| Formula | Space group | Case | Method | Remark | Result |
|---|---|---|---|---|---|
| Sc2NO | C2/c | - | PBEsol | - | density of states within about 0.4 eV of the Fermi level 0.256 states/eV per atom |
| Ba2Se3 | P-1 | (010) slab, 9.8-Å-thick slab | r²SCAN+SOC | - | electron affinity 1.83 eV |
| MgInAlO4 | Cm | neutral V(Al) (4-fold site), supercell size: 28 atoms | r²SCAN | - | mean outward shift of the defect site's first shell of neighbours 0.318 Å; largest shift of a host atom 0.400 Å |
| NiCuTe | - | (001)-oriented film, around 12 Å in thickness, indices relative to the ordered structure's axes, outermost Cu exchanged for Mn | PBEsol+DMFT | - | largest lasting moment of a d shell in the paramagnet 3.814 μB; largest instantaneous moment of a d shell 3.904 μB |
| Hf5Ti2C7 | P-1 | Ta(Hf) (site 3 of 3), 1 of 10 replaced | r²SCAN+D3(BJ) | - | density of states within about 0.4 eV of the Fermi level 0.144 states/eV per atom |
| HgZn3Te4 | R3m | Bi substituting for Te (site 4 of 4), 1 in 16 | r²SCAN | - | substitution energy 1.92 eV |
| RuIrCo3 | Imm2 | - | PBEsol | without LO-TO splitting | highest zone-center phonon frequency 254 cm⁻¹ |
| MgZrCo2 | Fm-3m | (110) slab, 6.5-Å-thick slab | r²SCAN | - | mean distance to the nearest neighbour 2.550 Å; distance between the film's outermost nuclei 4.845 Å; shortest distance between two atoms 2.487 Å |
| Cd3Zn3S4Se2 | P-4m2 | neutral Zn vacancy (next to 4 S), 24-atom cell | BLYP+D3(BJ) | doubtful | net spin moment of the cell 0.482 μB; largest spin moment on one atom 0.102 μB |
| Hg2Zn3SeS2Te2 | Cm | - | Stillinger-Weber (force field) | - | bulk modulus 71 GPa |
| LaIrIn4 | Pmma | (001) slab, 14.9-Å-thick slab | HSE06 | - | density of states within about 0.2 eV of the Fermi level 0.329 states/eV per atom |
| Y2Cu3InGa4 | P-4m2 | neutral Cu interstitial, 30-atom cell, from the pure elements | MACE-MPA-0 (machine-learned potential) | doubtful | formation energy 1.23 eV |
| YbRu2Ge2 | I4/mmm | neutral Yb vacancy, 25-atom cell | PBEsol | - | density of states within about 0.4 eV of the Fermi level 2.933 states/eV per atom |
| Y2PdGa | P4/mmm | (110) slab, 9.9-Å-thick slab | PBEsol | - | calculated band gap 0.00 eV |
| RuPtNi3Al5 | P4mm | (110) slab, 4.2-Å-thick slab | vdW-DF2 | doubtful | density of states within about 0.2 eV of the Fermi level 0.603 states/eV per atom |
| BaIrAlO6 | P312 | (11-20) slab, 5.1-Å-thick slab | PBEsol | - | electron affinity 5.17 eV |
| Ag6Al | R-3 | - | MVS | - | density of states within about 0.2 eV of the Fermi level 0.289 states/eV per atom |
| NbNiGe | I4/mmm | - | PET-OMat-S (machine-learned potential) | - | volume 14.6 Å³ per atom |
| Ag2CdSnS4 | Pmn21 | Nb substituting for Sn, 1 in 4 | r²SCAN | - | net spin moment of the cell 0.926 μB; largest spin moment on one atom 0.568 μB |
| LiAlP2S6 | - | Se substituting for P in a sheet, 1 in 8 | HSE06 | doubtful | electron affinity 4.68 eV |
| Ag2AsS3 | Imm2 | (010) slab, 5.7-Å-thick slab | LDA | - | calculated band gap 0.00 eV |
| CaTiN2 | Pmmn | Si(N) (6-fold site), 1 of 16 replaced | CAM-B3LYP | doubtful: the run may have ended in a false, metastable or unconverged electronic or spin state | net spin moment of the cell 0.250 μB; largest spin moment on one atom 0.064 μB |
| SrPdRuGe2 | I-4m2 | (100) surface, 8.4 Å film | rMS-RPBEl | - | work function 3.71 eV |
| YRu2Ga2B | P4/mmm | neutral B-on-Ga antisite, 24-atom cell | r²SCAN+D3(BJ)+SOC | - | density of states within about 0.4 eV of the Fermi level 0.317 states/eV per atom |
| Y4SiGeS2 | I-4m2 | - | MACE-MPA-0 (machine-learned potential) | - | lowest optical phonon at the zone centre (negative if imaginary) 87.29 cm⁻¹ |
| TaW2S4Se2 | Cm | isolated sheet, 2L | rVV10 | - | density of states within about 0.2 eV of the Fermi level 0.376 states/eV per atom |
| MgIrZn | Imma | - | PBEsol | - | bulk modulus 142 GPa |
| HgPb2Br4 | C2/m | (001) surface, 21.7 Å film | r²SCAN+rVV10 | - | calculated band gap 2.04 eV |
| MgZnMo2N4 | P-3m1 | O(N) (next to 3 Mg and 3 Mo), 1 of 16 replaced | LDA | doubtful: it includes the strain energy of another functional's geometry | substitution energy -0.81 eV |
| Mg2NiGa3 | - | (010)-oriented film, ≈8-Å-thick layer, indices in the ordered crystal's lattice basis | LDA | - | work function 3.72 eV |
| Nb2C | Pbcn | Ta(Nb), 1 of 16 replaced | PBEsol | - | density of states within about 0.4 eV of the Fermi level 0.529 states/eV per atom |
| HfPdNiAl | P-3m1 | - | PBEsol | - | density of states within about 0.4 eV of the Fermi level 0.530 states/eV per atom |